Within DFT-r2SCAN, La<sub>3</sub>InCrS<sub>7</sub> in P1, #1 is found to have a N<sub>V</sub> (300 K) of 2.1e+20 cm^-3, a valence-band separation E<sub>v1</sub> − E<sub>v2</sub> within the VBM spin channel of 1.06 eV and a depth of the opposite-spin valence-band top below the VBM of 0.02 eV. PaCo3P in I4mm was studied in DFT-r2SCAN, where its electric field gradient V<sub>zz</sub> at P equals -0.73 ×10²¹ V/m² and its EFG asymmetry parameter η at the P site equals 0.00. Within r²SCAN+rVV10, VSI in P21/m is found to have a net magnetization of 0.67 μ_B/atom. Ti2CoIr2CuAl2 in P-4m2 was studied in DFT-r2SCAN, where its number of 3d electrons per copper atom in filled states equals 9.7, its normalized first moment of the occupied Cu 3d projected density of states about E<sub>F</sub> equals -3.61 eV, its number of 3p electrons per aluminum atom in filled states equals 2.6 and its normalized first moment of the occupied Al 3p projected density of states about E<sub>F</sub> equals -3.92 eV. Within DFT-HSE06, C<sub>9</sub>H<sub>15</sub>N<sub>9</sub>OZn in Cc, #9 is found to have a theoretical minimum direct energy gap of 5.97 eV and a theoretical band gap including spin-orbit coupling of 5.97 eV. Sr<sub>7</sub>Sb<sub>3</sub>O<sub>2</sub> in I4/mmm, #139 was studied in r²SCAN+rVV10, where its C11 equals 87.7 GPa, its C12 equals 29.3 GPa, its C13 equals 33.7 GPa, its C33 equals 59.6 GPa, its C44 equals 28.8 GPa and its C66 equals 35.2 GPa. Within DFT-r2SCAN, La13Gd3O24 in P1 is found to have a bulk modulus K of 123 GPa. Within r²SCAN+rVV10, Sr<sub>2</sub>IrSi in R3m, #160 is found to have an Im ε<sub>inter</sub> at ħω = 3 eV of 6.2 and an Im ε<sub>inter</sub> at ħω = 5 eV of 2.9. HfRh<sub>4</sub>Zn<sub>3</sub> in P4/mmm, #123 was studied in DFT-r2SCAN, where its shear modulus G equals 83.8 GPa, its modulus of elasticity in tension equals 220 GPa, its lateral contraction ratio ν equals 0.31, its mass density equals 11.5 g/cm3, its hydrostatic bulk modulus equals 197 GPa and its elastic anisotropy (universal index) equals 0.29. P<sub>2</sub>O<sub>3</sub> in P2<sub>1</sub>, #4 was studied in r²SCAN+rVV10, where its electron band mass equals 1.40 m₀. anti-Ruddlesden-Popper Ca<sub>4</sub>P<sub>2</sub>O was studied in DFT-HSE06, where its theoretical minimum direct energy gap equals 2.30 eV and its theoretical band gap including spin-orbit coupling equals 2.04 eV. WMoSi<sub>4</sub> in P4/mmm, #123 was studied in DFT-r2SCAN, where its N_5d(E<sub>F</sub>) of W in states/(eV·W atom) equals 0.12, its N_4d(E<sub>F</sub>) of Mo in states/(eV·Mo atom) equals 0.15 and its N_3p(E<sub>F</sub>) of Si in states/(eV·Si atom) equals 0.030. Al4SnO7 in Pmn21 was studied in DFT-r2SCAN, where its bulk modulus K equals 53 GPa. K<sub>3</sub>TlCe<sub>2</sub>S<sub>6</sub> in C2/m, #12 was studied in r²SCAN+rVV10, where its conduction-band density-of-states effective mass equals 37 m₀, its effective DOS N<sub>c</sub> (T = 300 K) equals 5.7e+21 cm^-3, its gap to the next-higher conduction band equals 0.00 eV, its effective mass of holes equals 2.2 m₀, its hole density-of-states effective mass equals 2.3 m₀ and its N<sub>V</sub> (300 K) equals 9e+19 cm^-3. YCuGe<sub>2</sub> in P2<sub>1</sub>/m, #11 was studied in DFT-r2SCAN, where its optical dielectric constant (real part, 633 nm) equals 2.4 and its imaginary dielectric function ε<sub>2</sub>(633 nm) equals 27. Pt<sub>2</sub>CuSi<sub>4</sub> in Cc, #9 was studied in DFT-r2SCAN, where its average Pt Bader charge equals -1.61 e, its average Cu Bader charge equals 0.04 e and its average Si Bader charge equals 0.79 e. Within DFT-r2SCAN, Ca2ZnHfS5 in Cmc21 is found to have a conduction-band density-of-states effective mass of 0.97 m₀, an effective DOS N<sub>c</sub> (T = 300 K) of 2.4e+19 cm^-3, a gap to the next-higher conduction band of 0.20 eV, an effective mass of holes of 0.64 m₀, a hole density-of-states effective mass of 0.72 m₀ and a N<sub>V</sub> (300 K) of 1.5e+19 cm^-3. Within DFT-r2SCAN, Cs<sub>2</sub>NaCaF<sub>6</sub> in Fm-3m, #225 is found to have an average volume of cesium atoms by Bader partitioning of 33.0 Å^3, an average volume of sodium atoms by Bader partitioning of 7.8 Å^3, an average volume of calcium atoms by Bader partitioning of 11.3 Å^3 and an average volume of fluorine atoms by Bader partitioning of 16.5 Å^3. Cu3O2(BO3) in P21/c was studied in DFT-r2SCAN, where its electric field gradient V<sub>zz</sub> at B equals 2.52 ×10²¹ V/m², its EFG asymmetry parameter η at the B site equals 0.09, its modulus of the boron nuclear quadrupole coupling e²Qq/h equals 2.47 MHz and its highest nuclear quadrupole resonance frequency of boron equals 1.24 MHz. Within DFT-r2SCAN, KHgIn3 in I4mm is found to have a ħω_p (intraband, unscreened) of 5.37 eV, a minimum unscreened plasma energy over polarizations of 4.79 eV, a lowest plasmon energy of 9.87 eV, a −ε<sub>1</sub>/ε<sub>2</sub> at 633 nm of 0.05, a solar absorptance at zero transmittance of 37 % and a VLT (10 nm film) of 23 %. Within DFT-r2SCAN, Mg<sub>2</sub>B in R-3m, #166 is found to have an average volume of magnesium atoms by Bader partitioning of 15.7 Å^3 and an average volume of boron atoms by Bader partitioning of 14.1 Å^3. Within DFT-r2SCAN, ZnIn8Sn2 in C2/m is found to have a N_3d(E<sub>F</sub>) of Zn in states/(eV·Zn atom) of 0.006, a N_5s(E<sub>F</sub>) of In in states/(eV·In atom) of 0.11, a N_5p(E<sub>F</sub>) of In in states/(eV·In atom) of 0.28, a N_5s(E<sub>F</sub>) of Sn in states/(eV·Sn atom) of 0.073 and a N_5p(E<sub>F</sub>) of Sn in states/(eV·Sn atom) of 0.35. Within r²SCAN+rVV10, BaCuMgTe<sub>3</sub> in Cmcm, #63 is found to have a number of 5p electrons per barium atom in filled states of 6.0, a normalized first moment of the occupied Ba 5p projected density of states about E<sub>F</sub> of -13.17 eV, a number of 3d electrons per copper atom in filled states of 9.8, a normalized first moment of the occupied Cu 3d projected density of states about E<sub>F</sub> of -2.37 eV, a number of 5s electrons per tellurium atom in filled states of 1.9 and a normalized first moment of the occupied Te 5s projected density of states about E<sub>F</sub> of -10.58 eV. Within DFT-r2SCAN, SrIn in Cmcm, #63 is found to have an Im ε<sub>inter</sub> at ħω = 0.5 eV of 12, an Im ε<sub>inter</sub> at ħω = 0.75 eV of 14, an Im ε<sub>inter</sub> at ħω = 1 eV of 19, an Im ε<sub>inter</sub> at ħω = 1.25 eV of 20, an Im ε<sub>inter</sub> at ħω = 1.5 eV of 24 and an Im ε<sub>inter</sub> at ħω = 2 eV of 15. Ca<sub>2</sub>ZnAsP in Cmc2<sub>1</sub>, #36 was studied in DFT-r2SCAN, where its effective electron mass in the a direction equals 0.15 m₀, its electron m* (∥ c) equals 0.96 m₀ and its m<sub>e</sub>* along b equals 1.3 m₀. La<sub>3</sub>TaO<sub>7</sub> in P-1, #2 was studied in DFT-r2SCAN, where its electron band mass equals 1.70 m₀. Within DFT-r2SCAN, the 119Sn Mössbauer spectrum of Pd<sub>9</sub>AlSn<sub>2</sub> in P4/mmm, #123 is found to have a Sn isomer shift relative to CaSnO<sub>3</sub> or SnO<sub>2</sub> of 1.70 mm/s, a quadrupolar splitting for Sn of -0.06 mm/s, an electric field gradient V<sub>zz</sub> at Sn of 0.78 ×10²¹ V/m² and an EFG asymmetry parameter η at the Sn site of 0.00. Ti<sub>2</sub>CuGa<sub>3</sub> in Fmmm, #69 was studied in DFT-r2SCAN, where its formation enthalpy equals -0.41 eV per atom. La4BiAs2 in Cmcm was studied in r²SCAN+rVV10, where its net spin moment with SOC equals 1.03 μB per formula unit. Y<sub>2</sub>PdPt in P4/mmm, #123 was studied in DFT-r2SCAN, where its average volume of yttrium atoms by Bader partitioning equals 14.9 Å^3, its average volume of palladium atoms by Bader partitioning equals 26.0 Å^3 and its average volume of platinum atoms by Bader partitioning equals 29.1 Å^3. Within DFT-r2SCAN, CuMnSbS<sub>4</sub> in Imma, #74 is found to have a first-neighbor distance r(Cu–S) of 2.28 Å, a first-neighbor distance r(Mn–S) of 2.47 Å and a first-neighbor distance r(Sb–S) of 2.59 Å. CaCo3Si7 in R-3c was studied in DFT-r2SCAN, where its formation enthalpy equals -0.34 eV per atom.